Computed values

crystalline BNH3F3, crystal type: molecular, space group: Pbca, formula units per cell: 8
functional: rev-vdW-DF2
average boron–fluorine bond length: 1.412 angstrom
average boron–nitrogen bond length: 1.576 angstrom
shortest intermolecular F···H distance: 1.93 angstrom
shortest intermolecular B···H distance: 2.86 angstrom
shortest intermolecular F···N distance: 2.88 angstrom